Simulation summary

ordered Ge$_{0.5}$Sn$_{0.5}$S$_2$, sheet, fixed GeSnSe$_4$ cell by PBE+D3(BJ) → ionization potential (IP) 7.07 eV
ordered WS$_{0.5}$Se$_{1.5}$, sheet by HSE06@PBE (remark: doubtful) → ionization potential (IP) 5.27 eV
SSeSn, sheet by GGA-PBE → ionization potential (IP) 6.12 eV
AsBi$_2$Sb$_3$Se$_4$Te$_5$, sheet by PBEsol+D3 (remark: doubtful) → ionization potential (IP) 4.80 eV
CrGeTe$_3$, sheet by GGA-PBE → ionization potential (IP) 4.96 eV
SnO, sheet, -0.5% uniaxial strain along a shortest lattice vector by WC → ionization potential (IP) 5.33 eV
ordered W$_{0.5}$Mo$_{0.5}$Te$_2$, sheet, +0.5% equibiaxial in-plane strain by HSE06@PBE → ionization potential (IP) 4.88 eV
HfZrS4, sheet, +2% uniaxial strain in its plane, at right angles to a shortest lattice vector by GGA-PBE → ionization potential (IP) 6.43 eV
ScCl3, sheet by GGA-PBEsol → ionization potential (IP) 8.13 eV
SnTe$_2$Zn, sheet, +1.5% equibiaxial in-plane strain by LAK (remark: doubtful) → ionization potential (IP) 5.97 eV
Cl$_4$In$_2$NbP$_4$Ta, sheet by LDA (remark: doubtful) → ionization potential (IP) 6.35 eV
S$_2$W, sheet, in-plane uniaxial ε = +1.6%, ⊥ shortest lattice translation by GGA-PBE → ionization potential (IP) 5.69 eV
GeSb$_2$Te$_4$, sheet by GGA-PBEsol (remark: doubtful) → ionization potential (IP) 4.25 eV
ordered GeS$_{0.5}$Se$_{0.5}$, sheet by rSCAN → ionization potential (IP) 4.46 eV
PbSe, sheet by LDA (remark: doubtful) → ionization potential (IP) 6.44 eV
S$_6$Sn$_2$Zr, sheet, fixed Sn$_2$GeS$_6$ cell by GGA-PBE → ionization potential (IP) 6.67 eV
GeSb$_2$Se$_2$Te$_2$, sheet, -0.75% equibiaxial in-plane strain by TPSS (remark: doubtful) → ionization potential (IP) 5.65 eV
In4TeSeS2, sheet, +2% uniaxial strain in its plane, at right angles to a shortest lattice vector by GGA-PBEsol (remark: doubtful) → ionization potential (IP) 5.81 eV
InTeI, sheet by HSE06@PBE → ionization potential (IP) 6.69 eV
Ge$_2$SbScSe$_5$, sheet, +2% equibiaxial in-plane strain by HSE (remark: doubtful) → ionization potential (IP) 5.26 eV
AgBr, sheet, fixed AgI cell by PBEsol+D3(BJ) → ionization potential (IP) 6.31 eV
ordered Hg$_{0.5}$Zn$_{0.5}$Cl$_2$, sheet, in-plane uniaxial ε = +3%, ⊥ shortest lattice translation by GGA-PBE → ionization potential (IP) 7.62 eV
Bi₂SSeTe, two-dimensional crystal, -1.5% equibiaxial in-plane strain by GGA-PBEsol (remark: doubtful) → ionization potential (IP) 5.79 eV
S$_8$SnTi$_2$Zr, sheet, +1% equibiaxial in-plane strain by GGA-PBEsol → ionization potential (IP) 6.23 eV